PBEsol on r²SCAN+rVV10 geometries gives a free-standing (101) slab of tetragonal (P42/nmc) HfO2 with 2 cation layers (each surface loses 4 O per 45 Å² cell and gains 2 F per O lost, hkl referred to a 3.6 × 3.6 × 5.2 Å cell) (remark: not checked against measurements) a parent bulk phase energy with the monoclinic (P21/c) bulk set to zero of 134.8 meV per cation.

PBE0-D3(BJ)//ωB97X-D3(BJ) predicts that the splitting of a free C2H5Cl molecule into neutral CH2ClCH2 and H fragments (parent molecule: chloroethane) (remark: not checked against measurements) has a 0 K bond dissociation energy of 4.14 eV.

DFT-r2SCAN gives substitutional vanadium on an ruthenium site in a-Ru50Ta50 (averaged over the different sites) (remark: this method missed its lab check; a learned potential made the glass; only 1 site gave a value; sites were chosen for an easy hop of the host's atom) an activation energy of the vacancy hop relative to that of Ru itself (difference in barriers minus vacancy binding) of 0.02 eV.

rev-vdW-DF2 predicts that atomic H adsorbed on Rh(111) precovered with 7.9 CO per nm² (1.01 nm² cell) (remark: this method missed its lab check on clean surfaces) has an E_form (ref. H2(g)) of -0.33 eV and a ΔΔE_ads vs. clean surface (positive = weaker binding) of 0.19 eV.

r²SCAN+rVV10 with HSE06 band edges + a hydrogenic model with r²SCAN's band mass gives Zn on As's site in As2Se3 [C2/m] (on the 4i site with 6 Se neighbours at a mean 2.68 Å, in the growth that favours it most, with chemical potentials relative to the elements of -1.66 eV for Zn and -0.31 eV for As) (remark: not checked against measurements) a formation energy E_f of the defect with charge 0 for a Fermi level at the top of the valence band of 0.92 eV.

DFT-HSE06 predicts that a manganese substitutional on gallium (Mn_Ga) in InGaZnO4 [#10] (cation-ordered cell, minimum-energy defect configuration for every charge state) (remark: the supercell may bias an open shell's anisotropy; not checked against measurements) has a P_min (q = +1, EF at VBM), lowest principal value of the elastic dipole tensor Pij (P > 0 for expansion) of -2.0 eV, an elastic dipole P_mid (intermediate eigenvalue, positive for outward expansion of the crystal), charge +1, EF = VBM of 0.7 eV and a largest principal value of the elastic dipole tensor in charge state +1 with the Fermi level at the VBM (positive for lattice expansion) of 1.5 eV.

r²SCAN-D4//ωB97X-D3(BJ) predicts that the gas-phase dissociative ionization e⁻ + InBr3(OMe2) → InBr3 + Me2O⁺ + 2 e⁻ (remark: not checked against measurements) has a thermochemical reaction threshold ΔE(0 K) of 10.40 eV.

HSE06 on r²SCAN geometries gives an In atom (bonded to 6 O at 2.09 to 2.55 Å) in amorphous In-Ga-Zn oxide (In:Ga:Zn = 3:1:2) (defect-free, quenched sample 4) (remark: such values missed their lab check, which had only other elements; a learned potential made the glass) a ¹¹⁵In quadrupolar coupling constant C_Q of 213 MHz.

r²SCAN+rVV10 predicts that the reaction Hf-O-H* + InMe3 → Hf-O-InMe2* + CH4 (next cycle's ligand exchange; following O-H* + HfCl4 → O-HfCl3* + HCl and then O-HfCl3* + H2O → O-HfCl2(OH)* + HCl and then O-HfCl2(OH)* + H2O → O-HfCl(OH)2* + HCl and then O-HfCl(OH)2* + H2O → O-Hf(OH)3* + HCl; the grafted Hf is bonded to one O and one OH of the surface) on α-cristobalite SiO2(101) with 4.9 Q3 silanols (single Si-OH) per nm² (A = 1.63 nm² per surface cell) has a net charge of the reacting O atom from Bader analysis of the transition state of -1.28 e, a net charge of the reacting H atom from Bader analysis of the transition state of 0.50 e, a net charge of the reacting In atom from Bader analysis of the transition state of 1.36 e and a net charge of the reacting C atom from Bader analysis of the transition state of -0.45 e.

r²SCAN+rVV10 gives polar orthorhombic (Pca21) Hf0.5Zr0.5O2 with Ce on 6.25% of the cation sites ((111) film at -1% biaxial strain, one quasi-random Hf15Zr15Ce2O64 cell) (remark: not checked against measurements) a computed bandgap energy (counting any defect levels) of 2.4 eV.

a collision-limit estimate on ωB97M(2)//PBE0-D3(BJ) predicts that the gas-phase reaction SiF2Cl2 → SiFCl2 + F (remark: not checked against measurements) has a log10(k∞,max/s⁻¹) at 200 °C of -54.4, a log10(k∞,max/s⁻¹) at 300 °C of -41.8 and a log10(k∞,max/s⁻¹) at 400 °C of -32.9.

DFT-r2SCAN gives a Ga atom (bonded to 5 O; 3.46 Å from the defect) at interstitial H (charge -1; as H on metal; nearest metals Ga at 1.5 Å, In at 3.0 Å, In at 3.0 Å, Ga at 3.1 Å and Ga at 3.2 Å) in amorphous In-Ga mixed oxide with a molar In-to-Ga ratio of 1:2 (remark: not checked against measurements; a learned potential made the glass; usually not the lowest form at this charge; without the cell's charged background, about 0.2 eV higher per unit of positive charge; with the core hole its sign may differ) a Ga 1s BE shift (initial state only) vs. mean Ga BE of the defect-free film of -0.18 eV and a defect-induced initial-state shift in the Ga 1s binding energy of the same atom of 0.00 eV.

transition-state theory on rev-vdW-DF2 on r²SCAN+rVV10 geometries predicts that one Ar atom in amorphous SiBCN with 8% H (modelled as Si28B24N54C8H10) (remark: not checked against measurements; the glass is a bond-switching model; uncertain by an order of magnitude or more; a real film may be far more permeable) has a common logarithm of the infinite-dilution permeability in mol m⁻¹ s⁻¹ Pa⁻¹ at T = 200 °C (median of 5 supercells) of -31.9 and a common logarithm of the infinite-dilution permeability in mol m⁻¹ s⁻¹ Pa⁻¹ at T = 400 °C (median of 5 supercells) of -26.6.

optB86b-vdW gives a GaSe-like AlTe monolayer supported by a monolayer of polar α-phase In2Se3 (1×1 on 1×1 cells, the polar layer strained to fit, the polar layer's dipole towards GaSe-type AlTe, which lies on its fourfold side) (remark: not checked against measurements) a valence band edge referenced to the upper vacuum level of -5.175 eV and a CBM vs. vacuum (top surface) of -4.233 eV.

r²SCAN-D4/SMD//B3LYP-D4 predicts that the aqueous reaction CH3C(O)OOH + Ge(OH)(GeH3)(SiH3)2 → CH3COOH + Ge(OH)(SiH3)2(OGeH3) (undissociated molecules at 1 mol/L in pure water, no explicit solvent) (remark: checked against only a few measurements) has a reaction free energy at 25 °C of -347.2 kJ/mol.

harmonic transition-state theory on optB88-vdW//rev-vdW-DF2 gives the reaction Co(tmeda)Cl2* + Si* → Co(tmeda)Cl* + SiCl* on Co/Si-terminated CoSi(100) precovered with 14.1 Si per nm² (1.56 nm² cell, tmeda: tetramethylethylenediamine) (remark: the same calculation in rev-vdW-DF2 missed its lab check on clean surfaces' barriers; the surface itself rearranges; an adsorbed state may be short-lived; may be too fast, as any rise to the separated fragments isn't counted) a log10 of the forward reaction rate per site in s⁻¹ at unit coverages and 200 °C of 8.8, a log10 of the forward reaction rate per site in s⁻¹ at unit coverages and 300 °C of 9.7 and a log10 of the forward reaction rate per site in s⁻¹ at unit coverages and 400 °C of 10.3.